First-principles data

We ran rVV10 on C12H11Cl3CoN6 [P-1] (at 1 GPa) and found that its lowest optical phonon at the zone centre (negative if imaginary) is 16.80 cm⁻¹.
We ran MACE-MPA-0 (machine-learned potential) on HfZnGa2 [P4/mmm] and found that its lowest optical phonon at the zone centre (negative if imaginary) is 105.6 cm⁻¹.
We ran DFT-PBEsol on Nb5Pt [No. 12] and found that its lowest optical phonon at the zone centre (negative if imaginary) is 109.6 cm⁻¹.
We ran DFT-PBEsol on BaCa2Sn4 [No. 71] and found that its lowest optical phonon at the zone centre (negative if imaginary) is 37.06 cm⁻¹.
We ran DFT-HSE06 on YIrFeB2 [No. 119] and found that its lowest optical phonon at the zone centre (negative if imaginary) is 94.57 cm⁻¹.
We ran PET-MAD-S 1.6 (machine-learned potential) on Y2TaNbPb2 [P-4m2] and found that its lowest optical phonon at the zone centre (negative if imaginary) is 56.08 cm⁻¹.
When Rh3Ni3Ag2Al8 [P4/mmm] is calculated with DFT-PBEsol, the lowest optical phonon at the zone centre (negative if imaginary) is 86.46 cm⁻¹.
When Ta6FeP2 [No. 189] is calculated with DFT-PBEsol, the lowest optical phonon at the zone centre (negative if imaginary) is 41.84 cm⁻¹.
When C18H10F2N2O4 [P-1] (at 2 GPa) is calculated with rVV10, the lowest optical phonon at the zone centre (negative if imaginary) is 69.35 cm⁻¹.
When C6H11NS5 [No. 1] is calculated with rVV10, the lowest optical phonon at the zone centre (negative if imaginary) is 38.90 cm⁻¹.
When CoPt7 [No. 225] is calculated with DFT-PBEsol, the lowest optical phonon at the zone centre (negative if imaginary) is 76.85 cm⁻¹.
When ZrAu2Al [No. 194] is calculated with EAM (force field), the lowest optical phonon at the zone centre (negative if imaginary) is 39.95 cm⁻¹.
When TiMoN2 [No. 194] is calculated with DFT-PBEsol, the lowest optical phonon at the zone centre (negative if imaginary) is 137.9 cm⁻¹.
When CaAgCl4 [No. 140] is calculated with SevenNet-l3i5 (machine-learned potential), the lowest optical phonon at the zone centre (negative if imaginary) is 46.35 cm⁻¹.
When Bi4SnSe4 [C2/m] is calculated with PET-OMat-S (machine-learned potential), the lowest optical phonon at the zone centre (negative if imaginary) is -43.43 cm⁻¹.
We ran SevenNet-0 (machine-learned potential) on Ti8Ir3Cu5 [P4mm] and found that its lowest optical phonon at the zone centre (negative if imaginary) is -37.39 cm⁻¹.
We ran MACE-MPA-0+D3(BJ) (machine-learned potential) on C5H5N3O [No. 2] (at 4 GPa) and found that its lowest optical phonon at the zone centre (negative if imaginary) is 70.44 cm⁻¹.
We ran Tersoff (force field) on Ge7Si [No. 115] (-1% uniaxial strain along [100]) and found that its lowest optical phonon at the zone centre (negative if imaginary) is 100.7 cm⁻¹.
We ran DFT-HSE06 on LaPt2Ga2 [No. 129] and found that its lowest optical phonon at the zone centre (negative if imaginary) is 53.50 cm⁻¹.
When Zr4HfSiN2 [No. 187] is calculated with SevenNet-0 (machine-learned potential), the lowest optical phonon at the zone centre (negative if imaginary) is 39.55 cm⁻¹.
We ran SevenNet-0 (machine-learned potential) on ErNiGa5 [P4/mmm] and found that its lowest optical phonon at the zone centre (negative if imaginary) is 51.61 cm⁻¹.
We ran DFT-PBEsol on Pt2NiGa [No. 123] and found that its lowest optical phonon at the zone centre (negative if imaginary) is 74.51 cm⁻¹.
When CrW3C2N2 [No. 187] is calculated with MACE-MPA-0 (machine-learned potential), the lowest optical phonon at the zone centre (negative if imaginary) is 76.75 cm⁻¹.
When Se2F [C2/m] is calculated with SevenNet-l3i5+D3(BJ) (machine-learned potential), the lowest optical phonon at the zone centre (negative if imaginary) is 28.52 cm⁻¹.
When MgAc2O4 [I4/mmm] is calculated with N12, the lowest optical phonon at the zone centre (negative if imaginary) is 61.95 cm⁻¹, the mean electronic relative permittivity is 4.400, the long-wavelength refractive index (mean over directions) is 2.098 and the birefringence (extraordinary less ordinary index) is 0.046.
We ran EAM (force field) on Cu5Al7 [Amm2] and found that its lowest optical phonon at the zone centre (negative if imaginary) is 62.29 cm⁻¹.
When Zr6FeCu5 [Immm] is calculated with PET-OMat-S (machine-learned potential), the lowest optical phonon at the zone centre (negative if imaginary) is 15.94 cm⁻¹.
When Nb6MoRu [No. 47] is calculated with MACE-MPA-0 (machine-learned potential), the lowest optical phonon at the zone centre (negative if imaginary) is 127.8 cm⁻¹.
When PdRuSi2 [No. 99] is calculated with DFT (LDA), the lowest optical phonon at the zone centre (negative if imaginary) is 138.3 cm⁻¹.
When C10H9NO2 [No. 4] (at 2 GPa) is calculated with PET-OMAD-S+D3(BJ) (machine-learned potential), the lowest optical phonon at the zone centre (negative if imaginary) is 50.58 cm⁻¹.
When CaSn2S3 [No. 164] is calculated with HISS, the lowest optical phonon at the zone centre (negative if imaginary) is -39.71 cm⁻¹.
We ran PET-OMAD-S (machine-learned potential) on Mg3Y4Sn [No. 166] and found that its lowest optical phonon at the zone centre (negative if imaginary) is 76.89 cm⁻¹.